Computed values

Formula; Space group; Theory; Result
NH4F (ammonium fluoride); P-43m, cubic; r²SCAN+rVV10; "mean Bader charge on nitrogen atoms -1.21 e; mean Bader charge on hydrogen atoms 0.51 e; mean Bader charge on fluorine atoms -0.82 e"
Ni2Rh2W; C2/m, monoclinic; r²SCAN; "mean Bader charge on tungsten atoms 0.98 e; mean Bader charge on nickel atoms -0.07 e; mean Bader charge on rhodium atoms -0.42 e"
Ca2LiScTe4; P2/m, monoclinic; r²SCAN+rVV10; "mean Bader charge on lithium atoms 0.90 e; mean Bader charge on calcium atoms 1.46 e; mean Bader charge on scandium atoms 1.73 e; mean Bader charge on tellurium atoms -1.39 e"
CeTi2O6; C2/c; r²SCAN; "mean Bader charge on cerium atoms 2.49 e; mean Bader charge on titanium atoms 2.32 e; mean Bader charge on oxygen atoms -1.19 e"
Ba2MnN3; Cmce; r²SCAN; "mean Bader charge on barium atoms 1.41 e; mean Bader charge on manganese atoms 1.52 e; mean Bader charge on nitrogen atoms -1.44 e"
aluminum phosphate-31; R-3, rhombohedral; r²SCAN; "mean Bader charge on aluminum atoms 2.61 e; mean Bader charge on phosphorus atoms 3.95 e; mean Bader charge on oxygen atoms -1.64 e"
Sr2PtAu3In4; P-4m2; r²SCAN; "mean Bader charge on strontium atoms 1.47 e; mean Bader charge on platinum atoms -1.13 e; mean Bader charge on gold atoms -1.14 e; mean Bader charge on indium atoms 0.40 e"
Co3Ga4; C2/m, monoclinic; r²SCAN; "mean Bader charge on cobalt atoms -0.27 e; mean Bader charge on gallium atoms 0.20 e"
Cl6Cs2PbZn; Fm-3m, cubic; r²SCAN+rVV10; "mean Bader charge on cesium atoms 0.88 e; mean Bader charge on lead atoms 1.33 e; mean Bader charge on zinc atoms 1.24 e; mean Bader charge on chlorine atoms -0.72 e"
AgCaCl6Mn; P-31c, trigonal; r²SCAN+U; "mean Bader charge on silver atoms 0.79 e; mean Bader charge on calcium atoms 1.60 e; mean Bader charge on manganese atoms 1.54 e; mean Bader charge on chlorine atoms -0.66 e"
BaCr2FeO8; P-1, triclinic; r²SCAN+U; "mean Bader charge on barium atoms 1.69 e; mean Bader charge on iron atoms 1.67 e; mean Bader charge on chromium atoms 2.19 e; mean Bader charge on oxygen atoms -0.97 e"
Y3NiRh2; P-3m1; r²SCAN; "mean Bader charge on yttrium atoms 1.58 e; mean Bader charge on nickel atoms -1.22 e; mean Bader charge on rhodium atoms -1.76 e"
CdN2Si; Pna21, orthorhombic; r²SCAN; "mean Bader charge on cadmium atoms 1.06 e; mean Bader charge on silicon atoms 3.18 e; mean Bader charge on nitrogen atoms -2.12 e"
CaO6Si2Zn; C2/c, monoclinic; r²SCAN; "mean Bader charge on calcium atoms 1.62 e; mean Bader charge on zinc atoms 1.35 e; mean Bader charge on silicon atoms 3.33 e; mean Bader charge on oxygen atoms -1.61 e"
InSbO4 (indium antimonate); P21/c, monoclinic; r²SCAN; "mean Bader charge on indium atoms 2.05 e; mean Bader charge on antimony atoms 3.10 e; mean Bader charge on oxygen atoms -1.29 e"
KEuO2; P63/mmc; r²SCAN; "mean Bader charge on potassium atoms 0.81 e; mean Bader charge on europium atoms 1.97 e; mean Bader charge on oxygen atoms -1.39 e"
Zr2VCo2; Immm; r²SCAN; "mean Bader charge on zirconium atoms 1.37 e; mean Bader charge on vanadium atoms 0.38 e; mean Bader charge on cobalt atoms -1.56 e"
GeLa2Si2; C2/m, monoclinic; r²SCAN; "mean Bader charge on lanthanum atoms 1.36 e; mean Bader charge on germanium atoms -0.92 e; mean Bader charge on silicon atoms -0.90 e"
ScSe3Y; Imm2, orthorhombic; r²SCAN+rVV10; "mean Bader charge on yttrium atoms 1.94 e; mean Bader charge on scandium atoms 1.82 e; mean Bader charge on selenium atoms -1.25 e"
Ni2RhSe6; C2/m; r²SCAN+rVV10; "mean Bader charge on nickel atoms 0.48 e; mean Bader charge on rhodium atoms 0.31 e; mean Bader charge on selenium atoms -0.21 e"
AuGdLa2O6; P-1, triclinic; r²SCAN; "mean Bader charge on lanthanum atoms 2.13 e; mean Bader charge on gadolinium atoms 2.17 e; mean Bader charge on gold atoms 1.12 e; mean Bader charge on oxygen atoms -1.26 e"
BaInPt2Zn; I-4m2, tetragonal; r²SCAN; "mean Bader charge on barium atoms 1.31 e; mean Bader charge on platinum atoms -1.14 e; mean Bader charge on zinc atoms 0.38 e; mean Bader charge on indium atoms 0.60 e"
CsGePuSe4; P-1, triclinic; r²SCAN+rVV10; "mean Bader charge on cesium atoms 0.82 e; mean Bader charge on plutonium atoms 1.77 e; mean Bader charge on germanium atoms 1.00 e; mean Bader charge on selenium atoms -0.90 e"
C12H8Cl3NO2S; P-1; r²SCAN+rVV10; "mean Bader charge on carbon atoms 0.05 e; mean Bader charge on hydrogen atoms 0.15 e; mean Bader charge on oxygen atoms -1.39 e; mean Bader charge on nitrogen atoms -1.46 e; mean Bader charge on sulfur atoms 3.19 e; mean Bader charge on chlorine atoms -0.24 e"
Al5InTi6; Immm, orthorhombic; r²SCAN; "mean Bader charge on titanium atoms 0.78 e; mean Bader charge on indium atoms -1.35 e; mean Bader charge on aluminum atoms -0.67 e"
NiPS3; C2/m; r²SCAN+rVV10; "mean Bader charge on nickel atoms 0.85 e; mean Bader charge on phosphorus atoms 1.20 e; mean Bader charge on sulfur atoms -0.68 e"
PtPu; Cmcm, orthorhombic; r²SCAN; "mean Bader charge on plutonium atoms 1.39 e; mean Bader charge on platinum atoms -1.39 e"
Al3CoIr2Zr3; P-62m, hexagonal; r²SCAN; "mean Bader charge on zirconium atoms 1.63 e; mean Bader charge on cobalt atoms -3.12 e; mean Bader charge on iridium atoms -2.95 e; mean Bader charge on aluminum atoms 1.37 e"
Al2Cu3Pt4; P-3m1, trigonal; r²SCAN; "mean Bader charge on platinum atoms -1.24 e; mean Bader charge on copper atoms 0.21 e; mean Bader charge on aluminum atoms 2.17 e"
AgO6TeZr; C2/c, monoclinic; r²SCAN; "mean Bader charge on silver atoms 1.12 e; mean Bader charge on zirconium atoms 2.68 e; mean Bader charge on tellurium atoms 3.43 e; mean Bader charge on oxygen atoms -1.21 e"
LaSbTe; Pnma, orthorhombic; r²SCAN+rVV10; "mean Bader charge on lanthanum atoms 1.64 e; mean Bader charge on antimony atoms -0.51 e; mean Bader charge on tellurium atoms -1.13 e"
AgMg6Pt; R-3m, rhombohedral; r²SCAN; "mean Bader charge on magnesium atoms 1.41 e; mean Bader charge on platinum atoms -4.87 e; mean Bader charge on silver atoms -3.57 e"